Q: What does DD-PBE0 on HSE06 geometries give for Ir_Si in α-quartz SiO2 (space group #154) (charge -3, spin 1, about C1 symmetry, nucleus: Ir with 4 O at 1.91 to 2.18 Å and 1 Si at 2.23 Å, part of the defect and with the most spin) (remark: transition-metal guests' couplings missed their lab check; the ground state is unsure; much of the isotropic part may be the PAW potential's error; the PAW potential made test molecules' isotropic parts too large; the orbital term is left out, and may be large; the isotropic part lacks core polarization)?
A: The isotropic ¹⁹³Ir hyperfine coupling a is 61.5 MHz.